Computed values

cubic Rb2NaAsF6 (Fm-3m, no. 225) / r2SCAN / ΔHf -2.69 eV per atom
trigonal K3MgMn2Cl9 (P-3m1, no. 164) / HSE06 / largest absolute integrated magnetization in any Mn atomic sphere 4.45 μB
orthorhombic Ca5In2Sb6 (Pbam, no. 55) / HSE06 / calculated band gap 0.63 eV; vs experiment: optical gap = 0.64 eV (Ca5Ga2As6 type, optical absorption)
monoclinic Ca4Pd2Cu (Cm, no. 8) / r2SCAN / mean Ca Bader volume 17.4 Å^3 / mean Pd Bader volume 39.1 Å^3 / mean Cu Bader volume 37.4 Å^3